Computed values

formula & symmetry & method & mean Cr-site bond distance (CN = 2) [angstrom] \\
\hline
H4CrO2Br2 & C2/m & DFT (PBEsol) & 1.992 \\